Q: What does r2SCAN give for Zr₃Fe₈Al [P3m1]?
A: The Fe–Fe nearest-neighbor distance is 2.45 Å, the first-neighbor distance r(Zr–Fe) is 2.83 Å and the first-neighbor distance r(Fe–Al) is 2.84 Å.

Task: estimate the r2SCAN result for CaScMg₄ [F4̄3m].
Answer: Mg–Mg nearest-neighbor distance 2.99 Å, first-neighbor distance r(Sc–Mg) 3.52 Å and first-neighbor distance r(Ca–Mg) 3.53 Å

Task: estimate the r2SCAN result for Rb3KF4 [Pm-3m].
Answer: first-neighbor distance r(K–F) 2.78 Å and first-neighbor distance r(Rb–F) 2.78 Å

Q: What does r2SCAN+U give for RbFeP₂O₇ [P2₁/c]?
A: The first-neighbor distance r(P–O) is 1.50 Å, the first-neighbor distance r(Fe–O) is 1.96 Å and the first-neighbor distance r(Rb–O) is 2.86 Å.

Task: estimate the r2SCAN+rVV10 result for C₁₇H₁₃NO₅ [P1̄].
Answer: first-neighbor distance r(H–O) 0.98 Å, first-neighbor distance r(C–H) 1.08 Å, first-neighbor distance r(C–O) 1.21 Å, first-neighbor distance r(C–N) 1.31 Å and C–C nearest-neighbor distance 1.37 Å

Q: What does r2SCAN give for Ba2AsF7 [C2/c]?
A: The first-neighbor distance r(As–F) is 1.81 Å and the first-neighbor distance r(Ba–F) is 2.58 Å.

Q: What does r2SCAN+rVV10 give for C₅H₅NO₄S [P2₁2₁2₁]?
A: The first-neighbor distance r(H–O) is 1.01 Å, the first-neighbor distance r(H–N) is 1.03 Å, the first-neighbor distance r(C–H) is 1.08 Å, the first-neighbor distance r(C–O) is 1.31 Å, the C–C nearest-neighbor distance is 1.37 Å and the first-neighbor distance r(O–S) is 1.45 Å.

Q: What does r2SCAN give for La₂Pd₆B [P3̄m1]?
A: The first-neighbor distance r(Pd–B) is 2.17 Å and the first-neighbor distance r(La–Pd) is 2.94 Å.

Q: What does r2SCAN give for La₄IrAg₃ [P4/mmm]?
A: The first-neighbor distance r(La–Ir) is 3.11 Å and the first-neighbor distance r(La–Ag) is 3.26 Å.

Q: What does r2SCAN+rVV10 give for C₉H₈Cl₃NO₂ [P1̄]?
A: The first-neighbor distance r(H–N) is 1.01 Å, the first-neighbor distance r(H–O) is 1.01 Å, the first-neighbor distance r(C–H) is 1.08 Å, the first-neighbor distance r(C–O) is 1.23 Å, the first-neighbor distance r(C–N) is 1.37 Å and the C–C nearest-neighbor distance is 1.38 Å.

Task: estimate the r2SCAN result for Fe7Al [Fm-3m].
Answer: first-neighbor distance r(Fe–Al) 2.58 Å and Fe–Fe nearest-neighbor distance 2.58 Å

Q: What does r2SCAN give for NiRu₂Pt₈ [C2/m]?
A: The first-neighbor distance r(Ru–Pt) is 2.67 Å, the Pt–Pt nearest-neighbor distance is 2.70 Å and the first-neighbor distance r(Ni–Pt) is 2.71 Å.

Q: What does r2SCAN+U+rVV10 give for K₂InTiI₆ [P1]?
A: The first-neighbor distance r(Ti–I) is 2.83 Å, the first-neighbor distance r(In–I) is 3.28 Å and the first-neighbor distance r(K–I) is 3.48 Å.

Q: What does r2SCAN+rVV10 give for Cs₂Mg₂Te₃ [C2/m]?
A: The first-neighbor distance r(Mg–Te) is 2.69 Å and the first-neighbor distance r(Cs–Te) is 3.70 Å.

Q: What does r2SCAN give for FePd₂Te₂ [Ibam]?
A: The Fe–Fe nearest-neighbor distance is 2.40 Å and the first-neighbor distance r(Pd–Te) is 2.68 Å.

Task: estimate the r2SCAN result for BiAmV2O8 [I-4m2].
Answer: first-neighbor distance r(V–O) 1.71 Å, first-neighbor distance r(Am–O) 2.39 Å and first-neighbor distance r(Bi–O) 2.39 Å